According to PBEsol (partly with r²SCAN force constants) + T-matrix and Boltzmann transport, B(i) in aluminium arsenide (charge +1, no free-carrier scattering, 1e20 defects/cm³, 300 K, relaxation-time approximation) (remark: the same calculation in r2SCAN missed its lab check on dopants that give free carriers; the defect's scattering is probably a little low; from a small supercell, whose images affect the defect strongly; rough, as a distortion around the defect is nearly unstable; rough, as it relaxed to another structure than r2SCAN's; that move may be an artifact of one k-point) has a phonon frequency f_50 at 50% of the accumulated κ_ph of 1.8 THz and a Λ_ph at 50% cumulative κ_ph of 150 nm.
At the r²SCAN + T-matrix and Boltzmann transport level, Al(In) in indium monoarsenide (neutral, 1e20 defects/cm³, 300 K, relaxation-time approximation) (remark: this method missed its lab check; the host's gap nearly or wholly closes in this functional) shows a phonon frequency f_50 at 50% of the accumulated κ_ph of 1.0 THz and a Λ_ph at 50% cumulative κ_ph of 380 nm.
At the HSE06 (partly with r²SCAN force constants) + T-matrix and Boltzmann transport level, interstitial Fe in β-Ga2O3 in C2/m (charge +1, 3 unpaired electrons, no free-carrier scattering, 1e20 defects/cm³, 300 K, relaxation-time approximation) (remark: the same calculation in r2SCAN missed its lab check on dopants that give free carriers; the defect's scattering is probably a little low; leaves out scattering by the defect's spin or reorientation; rough, as an atom is too loosely held to be harmonic) shows a phonon frequency f_50 at 50% of the accumulated κ_ph of 2.2 THz and a Λ_ph at 50% cumulative κ_ph of 50 nm.
According to r²SCAN + T-matrix and Boltzmann transport, interstitial H in monoclinic HfO2 in P21/c (charge -1, no free-carrier scattering, 1e20 defects/cm³, 300 K, relaxation-time approximation) (remark: this method missed its lab check on dopants that give free carriers; the defect's scattering is probably a little low; the host's anharmonic force constants fit less well than usual) has a phonon frequency f_50 at 50% of the accumulated κ_ph of 2.2 THz and a Λ_ph at 50% cumulative κ_ph of 39 nm.
According to r²SCAN + T-matrix and Boltzmann transport, As(i) in zinc-blende carborundum (charge +1, 2 unpaired electrons, no free-carrier scattering, 1e20 defects/cm³, 300 K, relaxation-time approximation) (remark: this method missed its lab check on dopants that give free carriers; the defect's scattering is probably a little low; leaves out scattering by the defect's spin or reorientation; may not be converged in the phonon mesh) has a phonon frequency f_50 at 50% of the accumulated κ_ph of 1.9 THz and a Λ_ph at 50% cumulative κ_ph of 3100 nm.
According to PBEsol (partly with r²SCAN force constants) + T-matrix and Boltzmann transport, N(O) in c-diindium trioxide (charge +3, 2 unpaired electrons, N relaxed off the site, no free-carrier scattering, 1e20 defects/cm³, 300 K, relaxation-time approximation) (remark: the same calculation in r2SCAN missed its lab check on dopants that give free carriers; the defect's scattering is probably a little low; leaves out scattering by the defect's spin or reorientation; rough, as an atom is too loosely held to be harmonic) has a phonon frequency f_50 at 50% of the accumulated κ_ph of 1.6 THz and a Λ_ph at 50% cumulative κ_ph of 62 nm.
According to r²SCAN + T-matrix and Boltzmann transport, P(N) in indium mononitride (neutral, 1e20 defects/cm³, 300 K, relaxation-time approximation) (remark: this method missed its lab check) has a phonon frequency f_50 at 50% of the accumulated κ_ph of 1.9 THz and a Λ_ph at 50% cumulative κ_ph of 210 nm.
According to r²SCAN + T-matrix and Boltzmann transport, Ru(C) in diamond (carbon) (neutral, 1e20 defects/cm³, 300 K, relaxation-time approximation) (remark: this method missed its lab check) has a phonon frequency f_50 at 50% of the accumulated κ_ph of 13 THz and a Λ_ph at 50% cumulative κ_ph of 150 nm.
According to HSE06 (partly with r²SCAN force constants) + T-matrix and Boltzmann transport, Ag(Al) in alpha-aluminum(III) oxide in R-3c, rhombohedral (charge -2, Ag relaxed off the site, no free-carrier scattering, 1e20 defects/cm³, 300 K, relaxation-time approximation) (remark: the same calculation in r2SCAN missed its lab check on dopants that give free carriers; the defect's scattering is probably a little low; may not be converged in the phonon mesh) has a phonon frequency f_50 at 50% of the accumulated κ_ph of 5.2 THz and a Λ_ph at 50% cumulative κ_ph of 34 nm.
At the HSE06 (partly with r²SCAN force constants) + T-matrix and Boltzmann transport level, Co(Ga) in gallium monoarsenide (charge -1, 3 unpaired electrons, no free-carrier scattering, 1e20 defects/cm³, 300 K, relaxation-time approximation) (remark: the same calculation in r2SCAN missed its lab check on dopants that give free carriers; the defect's scattering is probably a little low; leaves out scattering by the defect's spin or reorientation; the change in the bonds probably reaches beyond the atoms calculated) shows a phonon frequency f_50 at 50% of the accumulated κ_ph of 1.8 THz and a Λ_ph at 50% cumulative κ_ph of 180 nm.
At the HSE06 (partly with r²SCAN force constants) + T-matrix and Boltzmann transport level, Cr on Si's site in zinc-blende GeSi in F-43m (ordered model, neutral, 2 unpaired electrons, 1e20 defects/cm³, 300 K, relaxation-time approximation) (remark: the same calculation in r2SCAN missed its lab check; leaves out scattering by the defect's spin or reorientation; from a small supercell, whose images affect the defect strongly; the real, disordered material conducts heat much less well) shows a phonon frequency f_50 at 50% of the accumulated κ_ph of 1.4 THz and a Λ_ph at 50% cumulative κ_ph of 800 nm.
According to r²SCAN + T-matrix and Boltzmann transport, Co(Ga) in gallium mononitride (charge -1, 3 unpaired electrons, no free-carrier scattering, 1e20 defects/cm³, 300 K, relaxation-time approximation) (remark: this method missed its lab check on dopants that give free carriers; the defect's scattering is probably a little low; leaves out scattering by the defect's spin or reorientation) has a phonon frequency f_50 at 50% of the accumulated κ_ph of 2.8 THz and a Λ_ph at 50% cumulative κ_ph of 530 nm.